Task: estimate the r2SCAN result for Rb2NbBr2I4 (C2/m).
Answer: shortest distance from Nb to its first shell of neighbours 2.545 Å and longest distance from Nb to its first shell of neighbours 2.831 Å

Task: estimate the r2SCAN result for Nb11Ti (Cmmm, #65) (remark: doubtful: the k-mesh, or the interpolation on it, may be too coarse).
Answer: shortest distance from Nb to its first shell of neighbours 2.827 Å

Task: estimate the HSE06 result for Nb3Bi4LiO14 (C2/c, #15).
Answer: shortest distance from Nb to its first shell of neighbours 1.854 Å and longest distance from Nb to its first shell of neighbours 2.210 Å

Q: What does HSE06+D3 give for NbOBrI2 (C2/m, #12)?
A: The shortest distance from Nb to its first shell of neighbours is 1.919 Å and the longest distance from Nb to its first shell of neighbours is 1.919 Å.